Relaxed structures from a DFT study of randomly placed Si atoms on Al sites in NiAl (Pm-3m); 25.0 per 100 lattice sites, or 50% of the Al sites

They can include metastable forms, forms that only their symmetry keeps from distorting, and reference structures, such as a clean host or a free molecule. Many lattices were held, and may come from another functional. Learned potentials proposed many of the starting structures, and made any amorphous part.

A periodic cell (53 Al, 106 Ni and 53 Si atoms), relaxed in PBEsol with the lattice free:
212
Lattice="-0.0063 -11.2457 5.6559 2.8294 -5.6296 -11.3289 14.1364 2.819 2.8276" pbc="T T T"
Ni 2.812 -5.671 -11.161
Si 4.284 -7.08 -9.897
Ni 2.842 -8.38 -8.556
Ni 2.755 -5.616 -8.587
Ni 5.645 -5.591 -8.581
Ni 8.595 -5.592 -8.566
Ni 11.382 -5.617 -8.607
Ni 5.678 -8.42 -8.534
Si 7.075 -9.772 -7.176
Al 4.25 -9.835 -7.123
Al 4.242 -7.007 -7.057
Al 7.072 -7.001 -7.14
Si 9.874 -6.984 -7.05
Si 12.724 -6.978 -7.114
Al 4.205 -4.251 -7.061
Si 7.072 -4.235 -7.059
Al 9.933 -4.228 -7.09
Si 12.649 -4.182 -7.05
Al 4.273 -12.683 -7.049
Si 15.506 -4.261 -7.043
Ni 8.348 -11.187 -5.762
Ni 11.351 -8.331 -5.797
Ni 5.682 -2.838 -5.752
Ni 11.389 -11.338 -5.703
Ni 2.883 -8.467 -5.659
Ni 8.425 -8.449 -5.715
Ni 13.984 -8.414 -5.729
Ni 5.745 -5.601 -5.667
Ni 8.476 -5.615 -5.66
Ni 13.992 -5.577 -5.701
Ni 8.564 -2.788 -5.652
Ni 14.149 -2.791 -5.737
Ni 5.677 -14.175 -5.581
Ni 2.89 -14.073 -5.567
Ni 2.965 -11.251 -5.591
Ni 5.714 -11.162 -5.635
Ni 5.759 -8.481 -5.608
Ni 2.713 -5.55 -5.615
Ni 11.384 -5.609 -5.617
Ni 2.722 -2.898 -5.591
Ni 11.255 -2.791 -5.628
Si 7.08 -15.557 -4.268
Al 9.84 -12.651 -4.283
Si 7.153 -9.855 -4.251
Al 15.537 -9.851 -4.259
Si 4.24 -9.751 -4.282
Al 9.93 -9.837 -4.283
Si 12.691 -7.065 -4.267
Si 7.075 -7.016 -4.3
Al 15.56 -7.049 -4.286
Si 9.859 -4.268 -4.252
Si 12.767 -4.128 -4.262
Si 4.208 -15.502 -4.244
Si 9.934 -15.388 -4.24
Si 4.288 -12.651 -4.223
Al 7.062 -12.641 -4.229
Si 12.748 -12.645 -4.247
Al 12.692 -9.861 -4.222
Al 9.9 -7.059 -4.243
Al 4.236 -7.01 -4.244
Si 1.387 -4.251 -4.169
Al 4.281 -4.217 -4.229
Al 15.549 -4.243 -4.234
Al 7.039 -4.145 -4.229
Si 15.553 -1.421 -4.248
Si 9.883 -1.343 -4.213
Al 12.716 -1.348 -4.229
Ni 5.66 -14.2 -2.907
Ni 8.406 -14.203 -2.887
Ni 2.819 -14.125 -2.929
Ni 11.43 -14.018 -2.861
Ni 2.922 -11.146 -2.873
Ni 5.617 -11.078 -2.885
Ni 8.413 -5.661 -2.926
Ni 11.417 -5.555 -2.887
Ni 13.965 -5.627 -2.871
Ni 11.281 -2.882 -2.936
Ni 8.554 -2.763 -2.921
Ni 11.276 -11.359 -2.755
Ni 14.087 -11.381 -2.801
Ni 8.515 -11.152 -2.759
Ni 2.748 -8.51 -2.774
Ni 5.799 -8.478 -2.847
Ni 8.4 -8.468 -2.767
Ni 11.355 -8.376 -2.771
Ni 14.013 -8.349 -2.849
Ni 5.73 -5.679 -2.805
Ni 2.79 -5.579 -2.797
Ni 2.858 -2.806 -2.8
Ni 14.122 -2.789 -2.811
Ni 14.074 -14.046 -2.694
Ni 5.601 -2.728 -2.663
Si 9.817 -12.752 -1.523
Al 7.027 -12.659 -1.47
Si 15.565 -12.627 -1.482
Si 1.372 -9.891 -1.465
Si 4.228 -9.783 -1.456
Al 15.528 -9.789 -1.455
Al 4.252 -7.061 -1.455
Si 1.415 -7.011 -1.478
Al 15.526 -7.018 -1.489
Al 4.213 -12.681 -1.448
Si 7.094 -9.888 -1.389
Al 12.736 -9.873 -1.391
Si 9.948 -9.769 -1.437
Si 7.1 -6.991 -1.428
Al 9.87 -6.965 -1.438
Si 12.717 -7.008 -1.379
Si 4.272 -4.271 -1.41
Al 15.54 -4.253 -1.442
Al 1.348 -4.154 -1.398
Al 7.121 -4.213 -1.423
Al 9.859 -4.239 -1.418
Si 12.701 -4.172 -1.382
Al 9.902 -1.453 -1.377
Al 1.371 -1.388 -1.421
Si 4.195 -1.364 -1.383
Si 7.156 -1.448 -1.425
Al 12.672 -1.411 -1.402
Si 12.698 -12.622 -1.33
Ni 11.148 -11.358 -0.113
Ni 8.56 -11.271 -0.132
Ni 5.575 -11.133 -0.111
Ni 5.736 -8.479 -0.096
Ni 11.307 -8.372 -0.06
Ni 2.798 -5.66 -0.099
Ni 2.898 -2.774 -0.064
Ni 14.151 0.083 -0.15
Ni 14.245 -11.361 -0.043
Ni 2.826 -11.083 0.03
Ni 2.754 -8.482 -0.038
Ni 8.41 -8.386 -0.025
Ni 14.107 -8.359 -0.012
Ni 5.754 -5.687 0.006
Ni 11.354 -5.608 -0.01
Ni 14.117 -5.622 0.016
Ni 14.121 -2.846 -0.01
Ni 5.748 -2.748 -0.043
Ni 5.812 0.049 -0.04
Ni 8.48 0.104 0.047
Ni 11.244 0.11 -0.037
Ni 11.26 -2.885 0.089
Ni 2.779 -0.008 0.07
Ni 8.392 -5.682 0.177
Ni 8.455 -2.832 0.178
Si 9.925 -7.083 1.338
Al 4.272 -12.659 1.367
Si 1.519 -12.649 1.398
Al 7.024 -12.62 1.373
Al 7.057 -9.883 1.423
Si 1.418 -9.829 1.448
Si 4.308 -9.828 1.396
Al 9.878 -9.848 1.358
Al 12.727 -9.84 1.395
Al 15.586 -9.825 1.365
Al 4.245 -7.058 1.358
Si 1.492 -6.985 1.448
Si 9.864 -4.263 1.391
Al 1.445 -4.221 1.4
Al 4.264 -4.222 1.368
Al 4.294 -1.402 1.395
Si 7.081 -1.36 1.39
Si 9.951 -1.36 1.359
Al 12.722 -1.38 1.441
Al 12.737 1.446 1.404
Si 9.987 1.466 1.434
Si 6.977 -7.131 1.49
Al 12.715 -7.02 1.488
Si 7.015 -4.245 1.458
Al 12.715 -4.233 1.502
Ni 8.492 -5.728 2.745
Ni 2.875 -11.193 2.764
Ni 2.88 -8.486 2.792
Ni 8.505 -8.423 2.82
Ni 0.055 -5.692 2.786
Ni 11.078 -5.64 2.829
Ni 14.334 -5.595 2.841
Ni 14.249 -2.901 2.837
Ni 11.085 -2.839 2.82
Ni 5.783 -2.748 2.808
Ni 8.477 -2.67 2.804
Ni 8.443 -11.253 2.926
Ni 11.247 -11.196 2.869
Ni 14.226 -11.236 2.89
Ni 11.189 -8.444 2.877
Ni 14.262 -8.439 2.886
Ni 2.912 -5.656 2.885
Ni 5.616 -5.675 2.851
Ni 11.206 0.077 2.883
Ni 14.094 0.1 2.947
Ni 5.624 -11.224 3.008
Ni 5.529 -8.518 2.966
Al 1.361 -9.87 4.243
Si 9.852 -9.87 4.194
Si 7.098 -9.778 4.233
Si 12.712 -9.819 4.176
Si 9.844 -7.06 4.223
Al 12.716 -6.99 4.206
Al 7.095 -4.246 4.231
Al 12.676 -4.232 4.236
Al 12.717 -1.45 4.234
Si 4.136 -9.905 4.295
Si 4.195 -7.055 4.296
Al 7.032 -7.058 4.286
Si 9.817 -4.231 4.254
Ni 11.215 -8.466 5.542
Ni 14.169 -8.484 5.484
Ni 5.547 -8.573 5.636
Ni 11.164 -5.679 5.603
Ni 14.238 -5.593 5.561
Ni 8.586 -8.477 5.702
Al 12.741 -7.036 7.025

A periodic cell (53 Al, 106 Ni and 53 Si atoms), relaxed in PBEsol with the lattice free:
212
Lattice="-2.8269 5.6283 -11.3418 2.8281 -11.2605 -5.6731 -14.073 -2.7953 -0.0059" pbc="T T T"
Al -4.203 -7.064 -15.586
Si -12.824 -7.033 -15.579
Si -6.965 -7.036 -15.619
Si -4.181 -4.27 -15.577
Al -7.01 -4.178 -15.588
Al -1.364 -4.22 -15.618
Si -9.869 -7.034 -15.523
Ni -11.428 -8.395 -14.254
Ni -2.792 -2.768 -14.266
Ni -8.337 -8.364 -14.215
Ni -11.396 -5.658 -14.243
Ni -5.691 -5.663 -14.163
Ni -8.378 -5.644 -14.176
Ni -2.689 -5.633 -14.183
Ni -11.295 -2.956 -14.192
Ni -5.533 -2.75 -14.172
Ni -14.104 -5.623 -14.06
Ni -14.096 -2.893 -14.147
Ni -8.52 -2.937 -14.119
Ni 0.003 -5.603 -13.989
Al -9.848 -9.791 -12.858
Al -9.863 -7.029 -12.822
Si -6.994 -4.177 -12.819
Al -4.172 -4.227 -12.793
Si -4.135 -1.461 -12.766
Al -9.929 -1.412 -12.81
Si -7.091 -1.364 -12.841
Al -6.957 1.441 -12.768
Al -4.16 1.411 -12.782
Si -12.637 -9.738 -12.674
Si -12.641 -6.994 -12.661
Si -7.025 -7.026 -12.708
Al -4.189 -7.003 -12.746
Si -1.472 -7.039 -12.717
Al -12.66 -4.218 -12.668
Si -9.929 -4.243 -12.736
Si -1.485 -4.177 -12.731
Al -15.523 -1.387 -12.747
Si -12.723 -1.383 -12.74
Si -1.421 -1.418 -12.723
Ni -8.428 -5.552 -11.467
Ni -8.436 -2.805 -11.489
Ni -5.633 -2.77 -11.486
Ni -5.558 -0.141 -11.451
Ni -5.616 -8.504 -11.426
Ni -8.467 -8.432 -11.368
Ni -0.026 -8.354 -11.389
Ni -14.181 -5.629 -11.384
Ni -0.09 -5.622 -11.424
Ni -5.687 -5.528 -11.407
Ni -8.476 -0.026 -11.44
Ni -8.499 2.818 -11.365
Ni -2.829 3.04 -11.41
Ni -2.741 -8.467 -11.279
Ni -11.178 -8.42 -11.292
Ni -11.191 -5.676 -11.322
Ni -2.741 -5.582 -11.304
Ni -14.155 -2.855 -11.323
Ni -11.264 -2.724 -11.319
Ni -2.814 -0.206 -11.276
Ni -11.29 0.006 -11.317
Ni -14.139 0.141 -11.296
Ni -5.51 2.922 -11.341
Ni -2.836 -2.776 -11.202
Ni -14.154 2.871 -11.195
Ni -11.305 2.867 -11.191
Si -9.87 -9.903 -9.969
Al -7.053 -9.857 -9.959
Si -9.815 -6.987 -9.977
Si -4.264 -4.24 -9.966
Si -9.801 -1.377 -9.963
Al -6.995 1.395 -9.959
Al -4.206 1.402 -9.961
Al -12.638 -9.834 -9.924
Si -4.242 -9.807 -9.924
Al -12.696 -7.056 -9.916
Al -7.014 -7.006 -9.933
Al -4.249 -7.01 -9.944
Si -1.389 -6.973 -9.914
Al -12.615 -4.208 -9.903
Al -9.84 -4.168 -9.894
Al -7.068 -4.17 -9.916
Al -12.745 -1.352 -9.913
Al -7.052 -1.396 -9.95
Si -4.351 -1.435 -9.912
Si -12.649 1.403 -9.875
Al -9.791 1.381 -9.91
Al -1.493 1.421 -9.934
Si -15.588 1.483 -9.943
Si -4.183 4.29 -9.925
Al -1.379 -4.2 -9.804
Si -1.342 -1.47 -9.832
Ni -8.502 -11.28 -8.608
Ni -5.584 -11.216 -8.582
Ni -5.595 -8.497 -8.553
Ni -8.556 -8.412 -8.624
Ni -2.72 -8.446 -8.627
Ni -2.88 -0.17 -8.576
Ni -11.191 -8.414 -8.492
Ni -0.045 -8.393 -8.499
Ni -8.525 -5.715 -8.481
Ni -2.823 -5.635 -8.479
Ni -5.563 -5.504 -8.472
Ni -14.108 -2.794 -8.47
Ni -3.025 -2.813 -8.509
Ni -11.21 -2.607 -8.462
Ni -11.129 -0.037 -8.458
Ni -14.263 0.133 -8.502
Ni -5.525 2.897 -8.544
Ni -11.233 -11.316 -8.418
Ni -11.226 -5.788 -8.447
Ni -0.005 -5.738 -8.367
Ni -13.923 -5.601 -8.401
Ni -5.608 -2.817 -8.369
Ni -8.439 -2.677 -8.405
Ni -5.626 -0.082 -8.401
Ni -8.511 2.825 -8.411
Ni -2.798 3.021 -8.431
Ni -8.422 -0.013 -8.348
Si -12.595 -9.885 -7.154
Si -7.099 -4.291 -7.187
Si -12.582 -4.164 -7.198
Si -12.73 -1.304 -7.189
Si -1.496 1.379 -7.151
Si -6.951 1.513 -7.174
Si -9.745 -12.641 -7.135
Al -9.782 -9.862 -7.104
Al -7.05 -9.892 -7.108
Al -1.402 -9.885 -7.091
Si 1.347 -9.851 -7.133
Si -12.683 -7.088 -7.061
Al -7.034 -7.11 -7.109
Al -4.241 -7.101 -7.065
Si -1.471 -7.078 -7.097
Al -9.872 -4.203 -7.121
Al -1.443 -1.465 -7.12
Si -9.892 1.426 -7.08
Al -4.178 1.42 -7.148
Al -4.205 -9.85 -7.044
Si -9.797 -7.087 -7.014
Si -4.158 -4.294 -7.015
Al -1.375 -4.204 -7.043
Si -9.8 -1.398 -6.984
Si -6.988 -1.393 -7.025
Si -4.24 -1.388 -6.994
Ni -14.045 -2.795 -5.851
Ni -11.234 -11.295 -5.784
Ni -11.319 -5.659 -5.79
Ni -8.315 -2.879 -5.759
Ni -5.663 -2.944 -5.777
Ni -11.368 -2.757 -5.796
Ni -14.122 0.017 -5.848
Ni -11.314 -0.001 -5.782
Ni -8.335 0.117 -5.775
Ni 0.09 -11.268 -5.664
Ni -11.282 -8.499 -5.709
Ni 0.02 -8.39 -5.691
Ni 0.081 -5.805 -5.715
Ni -2.755 -5.695 -5.684
Ni -8.418 -5.604 -5.733
Ni -5.693 -5.555 -5.731
Ni -2.874 -2.804 -5.682
Ni 0.13 -2.666 -5.698
Ni -2.813 -0.017 -5.678
Ni -5.668 0.147 -5.695
Ni -2.765 -11.253 -5.574
Ni -8.477 -8.524 -5.556
Ni -5.712 -8.509 -5.607
Ni -2.665 -8.42 -5.569
Ni -8.513 -11.324 -5.503
Ni -5.672 -11.307 -5.516
Si 1.485 -7.095 -4.279
Si -1.388 -7.006 -4.278
Si -12.61 -4.172 -4.31
Al -9.867 -4.201 -4.309
Si -7.044 -4.25 -4.265
Al -1.332 -4.218 -4.268
Al -12.728 -1.393 -4.329
Al -9.822 -1.411 -4.302
Al -7.021 -1.412 -4.279
Si -1.38 -1.374 -4.35
Si -4.149 1.396 -4.286
Al -1.384 1.436 -4.308
Si -9.922 -9.855 -4.244
Si -7.034 -9.88 -4.233
Al -12.661 -7.022 -4.235
Al -9.867 -7.002 -4.219
Al -7.066 -7.02 -4.231
Al -4.28 -7.028 -4.242
Al -4.185 -4.254 -4.206
Al -4.29 -1.445 -4.248
Ni -5.636 0.123 -2.964
Ni 0.058 -5.813 -2.867
Ni -8.38 -2.868 -2.865
Ni -11.346 -2.814 -2.892
Ni -2.682 -2.718 -2.897
Ni 0.036 -2.604 -2.867
Ni -2.751 -0.008 -2.922
Ni -2.693 -5.749 -2.795
Ni -11.273 -5.562 -2.775
Ni -8.455 -5.535 -2.774
Ni -5.721 -5.544 -2.773
Ni -5.733 -2.92 -2.798
Ni -14.074 -2.812 -2.759
Al -4.247 -1.399 -1.457
Si -1.462 -1.375 -1.468
Si -12.595 -4.166 -1.436
Al -9.86 -4.13 -1.386
Al -9.848 -1.385 -1.446
Al -7.048 -1.352 -1.428
Si -7.082 -4.182 -1.334
Ni -14.05 -2.765 -0.183

A periodic cell (53 Al, 106 Ni and 53 Si atoms), relaxed in PBEsol with the lattice free:
212
Lattice="0.0019 -5.6593 11.2799 -8.48 8.4949 5.6414 -11.2807 -8.4734 -2.8141" pbc="T T T"
Si -9.882 -6.968 -1.42
Ni -11.446 -5.717 -0.142
Ni -11.304 -8.287 0.001
Ni -8.314 -5.715 -0.009
Ni -14.123 -5.633 0.003
Ni -8.43 -2.917 0.038
Ni -5.63 -2.748 0.005
Si -1.506 1.351 1.288
Si -12.681 -6.987 1.381
Si -9.901 -7.022 1.419
Al -9.912 -4.335 1.368
Al -12.68 -4.234 1.433
Si -7.01 -4.221 1.42
Al -4.257 -4.226 1.419
Si -12.668 -1.453 1.394
Si -9.789 -1.468 1.373
Al -7.093 -1.39 1.414
Al -1.353 -1.395 1.369
Al -4.234 1.391 1.42
Si -15.507 -4.256 1.463
Si -4.252 -1.391 1.479
Ni -5.662 -5.777 2.627
Ni -11.332 -8.379 2.717
Ni -8.375 -5.721 2.66
Ni -16.918 -2.793 2.741
Ni -8.433 2.783 2.747
Ni -8.458 -8.435 2.759
Ni -14.078 -5.749 2.782
Ni -8.493 -2.899 2.824
Ni -11.212 -2.793 2.843
Ni -5.677 -2.776 2.784
Ni -2.792 -2.769 2.794
Ni -14.129 -2.736 2.77
Ni -11.221 -0.151 2.763
Ni -14.033 -0.094 2.785
Ni -2.701 0.04 2.844
Ni -17.022 0.127 2.812
Ni -8.495 0.085 2.801
Ni -5.623 2.8 2.848
Ni -11.371 -5.71 2.924
Ni -5.782 0.055 2.913
Si -9.8 -4.377 4.149
Al -12.667 -9.861 4.234
Al -9.891 -9.865 4.234
Al -7.019 -7.083 4.234
Al -15.503 -4.255 4.195
Al -6.989 -4.319 4.202
Al -4.222 -4.283 4.235
Si -12.747 -4.242 4.173
Si -7.06 -1.497 4.203
Si -1.362 -1.453 4.178
Al -18.355 -1.394 4.246
Al -15.581 -1.383 4.241
Si -12.7 -1.43 4.167
Si -9.833 -1.41 4.192
Al -4.228 -1.393 4.199
Si -15.429 1.323 4.187
Si -4.231 1.348 4.203
Al -12.642 1.411 4.218
Al -9.918 1.442 4.235
Al -7.05 4.226 4.215
Si -9.834 4.316 4.191
Si -12.717 -7.129 4.269
Al -9.823 -7.101 4.289
Si -7.15 1.482 4.281
Si -12.757 4.265 4.347
Ni -11.237 -2.892 5.41
Ni -8.541 -2.902 5.535
Ni -14.029 -2.801 5.544
Ni -8.437 -0.095 5.477
Ni -5.737 0.011 5.538
Ni -2.716 0.058 5.505
Ni -5.6 2.757 5.537
Ni -14.015 -5.647 5.632
Ni -11.311 -5.612 5.578
Ni -16.942 -2.923 5.626
Ni -5.642 -2.782 5.636
Ni -0.059 -2.783 5.593
Ni -2.814 -2.716 5.626
Ni -11.337 -0.168 5.593
Ni -17.009 0.208 5.605
Ni -14.201 2.744 5.641
Ni -11.217 2.994 5.609
Ni -11.369 5.681 5.614
Ni -11.277 -11.313 5.725
Ni -14.084 -8.505 5.742
Ni -8.305 -8.55 5.718
Ni -13.981 -0.024 5.656
Ni -8.524 2.95 5.672
Ni -8.456 5.55 5.67
Ni -11.427 -8.393 5.758
Ni -5.701 -5.715 5.798
Ni -8.459 -5.542 5.768
Si -12.674 -9.941 7.025
Si -15.49 -4.199 7.027
Al -12.669 -4.157 7.038
Al -4.187 -4.218 7.046
Si -7.019 -4.138 7.004
Si -12.66 -1.515 7.017
Al -9.885 -1.483 7.039
Al -18.351 -1.405 7.01
Al -15.538 -1.419 6.978
Al -7.104 -1.405 7.046
Si -4.219 -1.365 6.963
Si -15.493 1.301 7.021
Al -9.866 1.345 7.001
Si -12.604 1.426 6.966
Si -7.004 4.21 7.03
Al -9.872 -9.873 7.084
Al -15.524 -7.057 7.072
Al -9.867 -7.069 7.09
Si -4.298 -7.072 7.075
Si -12.731 -6.996 7.122
Si -7.114 -7.045 7.108
Si -9.955 -4.194 7.086
Al -1.428 -4.229 7.08
Al -7.081 1.382 7.071
Al -4.238 1.384 7.054
Si -9.943 4.275 7.091
Ni -14.014 -0.019 8.307
Ni -11.318 2.803 8.342
Ni -8.504 2.888 8.349
Ni -11.17 -13.986 8.432
Ni -14.075 -8.606 8.428
Ni -8.323 -8.561 8.448
Ni -11.425 -8.511 8.432
Ni -2.89 -5.827 8.446
Ni -16.847 -5.561 8.4
Ni -5.734 -5.589 8.435
Ni -14.075 -5.53 8.437
Ni -8.411 -5.48 8.387
Ni -16.863 -2.804 8.444
Ni -5.638 -2.81 8.418
Ni -11.352 -0.082 8.4
Ni -5.547 -0.105 8.429
Ni -8.502 5.575 8.396
Ni -11.398 -11.317 8.501
Ni -5.646 -8.55 8.474
Ni -11.334 -5.573 8.46
Ni -8.465 -2.886 8.492
Ni -14.055 -2.742 8.55
Ni -2.9 -2.666 8.491
Ni -8.55 -0.083 8.529
Ni -5.644 2.892 8.46
Ni -8.327 -11.337 8.57
Ni -11.377 -2.756 8.652
Al -9.858 -7.051 9.847
Al -1.5 -4.277 9.842
Si -15.552 -1.354 9.792
Al -9.913 1.417 9.844
Al -9.883 -9.894 9.858
Si -7.042 -9.854 9.947
Si -12.703 -9.81 9.943
Al -12.711 -7.052 9.88
Al -15.499 -7.015 9.87
Al -7.119 -7.007 9.889
Si -4.313 -7.037 9.853
Si -12.718 -4.265 9.943
Al -18.344 -4.203 9.862
Al -15.517 -4.229 9.929
Al -9.91 -4.217 9.938
Si -7.045 -4.2 9.906
Al -4.24 -4.205 9.875
Si -9.862 -1.41 9.928
Al -7.056 -1.403 9.884
Si -4.294 -1.428 9.898
Si -12.746 -1.257 9.889
Al -12.733 1.435 9.869
Al -7.053 1.41 9.866
Al -9.935 4.196 9.903
Al -7.12 4.222 9.902
Ni -14.08 -2.65 11.217
Ni -11.413 -2.69 11.238
Ni -11.264 -8.441 11.325
Ni -2.955 -5.778 11.289
Ni -5.65 -5.651 11.276
Ni -16.879 -2.74 11.296
Ni -2.805 -2.7 11.336
Ni -8.504 -0.001 11.323
Ni -14.178 -8.474 11.392
Ni -16.99 -5.651 11.447
Ni -14.037 -5.699 11.373
Ni -11.258 -5.69 11.412
Ni -8.505 -5.516 11.419
Ni -8.387 -2.871 11.39
Ni -5.698 -2.779 11.416
Ni -5.577 -0.127 11.371
Ni -11.356 0.006 11.374
Ni -11.305 2.691 11.418
Ni -8.541 2.772 11.355
Ni -14.161 -0.027 11.454
Si -15.554 -6.988 12.715
Si -7.002 -4.259 12.718
Al -15.456 -4.205 12.701
Al -12.694 -4.173 12.739
Si -18.323 -4.119 12.668
Si -9.986 -4.138 12.73
Si -15.519 -1.484 12.733
Si -12.72 -1.414 12.734
Al -9.891 -1.383 12.717
Si -7.078 -1.35 12.732
Si -9.845 1.409 12.748
Al -6.987 1.458 12.665
Si -4.221 -1.406 12.754
Ni -11.446 0.006 14.145
Ni -8.421 0.043 14.1
Ni -14.119 -2.696 14.247
Ni -11.343 -2.633 14.197
Ni -5.586 -0.008 14.159
Ni -8.405 2.815 14.173
Al -9.865 1.42 15.544
Si -7.096 1.399 15.56
